{"compound": "rhombohedral Y2GeCl2", "space_group": "R-3m, No. 166", "system": "neutral H interstitial defect, 35-atom cell, from the pure elements", "method": "rVV10", "formation energy [eV]": 0.3}
{"compound": "KAgO2", "space_group": "Pmmm", "system": "neutral K vacancy, 32-atom cell", "method": "r²SCAN+D3(BJ)-ATM", "net spin moment of the cell [μB]": 0.976, "largest spin moment on one atom [μB]": 0.052}
{"compound": "tetragonal Mo2Si", "space_group": "I4/mcm, No. 140", "method": "r²SCAN", "lattice constant a [Å]": 5.932, "lattice constant c [Å]": 4.919}
{"compound": "trigonal ZrTaCSn (11-20) surface", "space_group": "P-3m1, No. 164", "system": "8.2 Å film", "method": "r²SCAN+D3(BJ)", "density of states within about 0.2 eV of the Fermi level [states/eV per atom]": 0.449}
{"compound": "orthorhombic PbInClI2", "space_group": "Cmcm, No. 63", "system": "nanosheet, 3 layers", "method": "rVV10", "electron affinity [eV]": 3.5}
{"compound": "NbPtGe", "space_group": "P-6m2", "system": "neutral Nb vacancy, 36-atom cell", "method": "HSE06", "density of states within about 0.4 eV of the Fermi level [states/eV per atom]": 0.418}
{"compound": "tetragonal Ru3GeSi2", "space_group": "P4/mmm, No. 123", "method": "r²SCAN", "lattice constant a [Å]": 2.945, "lattice constant c [Å]": 8.870}
{"compound": "orthorhombic ZnCaBaP2 (100) surface", "space_group": "Cmc2_1, No. 36", "system": "4.2 Å film", "method": "HSE06", "mean distance to the nearest neighbour [Å]": 2.551, "distance between the film's outermost nuclei [Å]": 5.958, "shortest distance between two atoms [Å]": 2.327}